compound, symmetry, system, theory, remark, result
4H-SiC, P63mc, "As on Si's site next to interstitial C, in its lowest form at each charge", DD-r²SCAN, not checked against measurements, "ΔV_rel (q = -1, EF = EV) 14.4 Å³; defect relaxation volume in charge state -1 at EF = E_CBM 13.9 Å³; change in formation energy per unit tensile biaxial strain in the (001) plane for charge state -1 with the Fermi level at the valence band maximum -456 meV/%; strain derivative of the defect formation energy for uniaxial stress along [100] (tensile strain positive), charge state -1, EF at the VBM, minimum over defect orientations -274 meV/%; upper limit over orientations of the formation energy vs. tensile strain slope, uniaxial stress along [100], charge -1, Fermi energy at the valence band edge -14 meV/%"
m-ZrO2, -, "Ta–Ca complex (Ta(Zr)–Ca(Zr)), minimum-energy configuration at every charge state", HSE06, its two charges lie on unlike sites or axes; not checked against measurements, trap level Et − Ev (-/2-) 4.99 eV; linear pressure coefficient of ε(-1/-2) − E_VBM 8 meV/GPa; rate of change with pressure of EC − ET for the (-1/-2) level -11 meV/GPa
a bilayer of GaSe-type GaInTe2 (Te-Ga-In-Te from the bottom) in AbbA BaaB stacking, -, "sites lettered from the bottom, anions in capitals", optB86b-vdW, not checked against measurements, calculated band gap 0.81 eV
Ti diffusion along the (20-21)[1-210] symmetric tilt grain boundary in hcp Ru, -, -, r2SCAN, this method missed its lab check, Em of the substitutional Ti–Ru vacancy pair along [1-210] 1.75 eV; Em of the substitutional Ti–Ru vacancy pair along [10-1-4] 3.12 eV
wurtzite GaN, P63mc, "Cd on Ga's site next to Mn on Ga's site, in its lowest form at each charge", DD-r²SCAN, not checked against measurements, "lowest eigenvalue of the elastic dipole tensor in charge state +1, with the Fermi level at the VBM (positive for lattice expansion) 6.8 eV; elastic dipole tensor, middle principal component, q = +1, EF at VBM, positive if the defect expands the lattice 9.8 eV; highest principal component of the elastic dipole tensor, P_max (charge state +1, Fermi level at the valence band maximum, positive for expansion of the host) 10.0 eV"
InGaZnO4, P2/m, "vacancy–Al complex (v(Zn)–Al(Ga)), ordered cations, spin moment of 0 μB in the 0 charge state and 1 μB in the -1 charge state, with the 0 state in a metastable geometry", HSE06, one charge is never the lowest (negative U); may be a broken-symmetry spin state; such energies were too low in their lab check, "vertical optical emission energy, conduction band to defect, charge 0 before capture 1.06 eV; vertical excitation energy from the defect level to the CBM, initial charge state -1 2.93 eV; vertical PL energy, valence band hole captured by the defect at q = -1 0.09 eV; E_opt (vertical), hole photoionization to the valence band from charge 0 1.96 eV"
Mo(110)/amorphous Al2O3/Mo(110) with an excess of 6.2 O atoms nm⁻², -, "O vacancy (1.2 Å outside the electrode's outer plane; nearest its centre are Mo at 1.8 Å, Mo at 2.0 Å and Al at 2.2 Å) in a stack", PBEsol on r²SCAN geometries, "atoms' shifts narrowly missed their lab check; one small model of the interface; the stack has a lower, rebuilt form", "initial-state O 1s core-electron binding energy shift (ΔCEBE) induced by the defect on one atom lying 2.8 Å from its centre, the lower in value of 2 classes at that radius -0.01 eV; defect-induced O 1s core-level binding energy shift (initial-state approximation, single atom at 2.8 Å from the defect centre, higher-valued of 2 groups there) 0.11 eV; defect-induced O 1s BE shift in the initial-state approximation (one atom, 2.9 Å from the defect center) -0.21 eV; defect-induced O 1s BE shift in the initial-state approximation (one atom, 3.0 Å from the defect center) -0.05 eV; defect-induced Al 2p BE shift in the initial-state approximation (one atom, 3.2 Å from the defect center) 0.06 eV; defect-induced Al 2p BE shift in the initial-state approximation (one atom, 3.4 Å from the defect center) -0.05 eV"
shorted capacitor of wurtzite AlN (0001) on Pt(111) and under Ti-ended TiN(111), -, "8 cation planes thick, fcc Pt and rock-salt TiN strained to fit the film, abrupt single-domain model, polarized toward the top interface", LDA on r²SCAN+rVV10 geometries, the same calculation in HSE06 missed its lab check; an electrode reconstructed, electron barrier height for polarization directed away from the interface 3.07 eV; n-type Schottky barrier with polarisation pointing towards the interface 2.24 eV; hole barrier height for polarization directed away from the interface 1.23 eV; hole barrier Φh at the interface with positive bound polarization charge 2.05 eV
an adatom of Pt on free-standing monolayer GaS, -, -, HSE06, a hybrid suits the metal reservoir poorly; not checked against measurements, ΔHf(q = 0) vs fcc Pt 1.88 eV
amorphous In-Zn oxide (In:Zn = 2:1), -, "In atom (bonded to 6 O; 2.88 Å from the defect) at interstitial H (charge -1; as a hydroxyl; nearest metals Zn at 2.4 Å, In at 2.6 Å, In at 2.7 Å, Zn at 2.8 Å and In at 2.9 Å)", r2SCAN, "not checked against measurements; a learned potential made the glass; it may ionize in a larger cell; metals trap two of the electrons, and in HSE06 such forms are almost never as stable as charge +1; includes a lasting rearrangement of the glass; without the cell's charged background, about 0.2 eV higher per unit of positive charge; with the core hole its sign may differ", "initial-state chemical shift of the In 1s binding energy from its mean in the defect-free film -0.12 eV; ΔEB(In 1s, initial state) with respect to the same site in the defect-free cell 0.15 eV"
gas-phase protolysis Si(CH3)(N(CH3)2)(NH2)2 + NH3 → Si(N(CH3)2)(NH2)3 + CH4, -, -, transition-state theory with Eckart tunneling on PW6B95-D3(BJ)//ωB97X-D3(BJ), the same calculation in ωB97M-V missed its lab check on rates, log10(k∞/cm³ molecule⁻¹ s⁻¹) at 100 °C -39.8; log10(k∞/cm³ molecule⁻¹ s⁻¹) at 200 °C -34.4; log10(k∞/cm³ molecule⁻¹ s⁻¹) at 300 °C -30.9; log10(k∞/cm³ molecule⁻¹ s⁻¹) at 400 °C -28.3
wurtzite Al0.67Sc0.33N co-doped with Zn (4.17% of cation sites) and Si (4.17% of cation sites), -, "cell and ions relaxed to zero stress, single Al28Sc16Si2Zn2N48 SQS cell", HSE06 on r²SCAN+rVV10 geometries, this method missed its lab check, calculated band gap (counting any defect levels) 4.20 eV
a-GaZnO (Ga:Zn = 5:1), -, "O atom (bonded to 3 Ga; 3.50 Å from the defect) at interstitial H (charge +1; as a hydroxyl; nearest metals Ga at 2.4 Å, Zn at 2.6 Å, Ga at 2.6 Å, Zn at 3.1 Å and Ga at 3.1 Å)", HSE06 on r²SCAN geometries, such values missed their lab check; a learned potential made the glass; includes a lasting rearrangement of the glass, ¹⁷O quadrupolar coupling constant C_Q 6.04 MHz
surface reaction Al(CH3CH(CH2)CH3)2(CH2CHCH2)* → Al(CH3CH(CH2)CH3)2* + CH2CHCH2* on NiAl(100) with Al termination, -, -, RPBE//rev-vdW-DF2, this method puts whole depositions too far uphill, ΔE of reaction with adsorbates at infinite separation -0.85 eV
AlN, -, "interstitial Mg, defect charge of +2", HSE06 (partly with r²SCAN force constants) + T-matrix, not checked against measurements; the defect's scattering is probably a little low; a charged defect's resonance can depend on the cell's size, "lowest resonance frequency in phonon scattering from the phase shifts, including broad resonances 6.0 THz"
"interstitial Au solute atom in hydrogen-containing amorphous silicon nitride (SiN:H, 20% H)", -, "most stable site in each amorphous cell, cell-averaged", r²SCAN+rVV10 on r²SCAN geometries, not checked against measurements; the glass is a bond-switching model; the guest binds to a flaw of the glass in some cells; inside a band, trap level Et − Ev (3+/+) -0.11 eV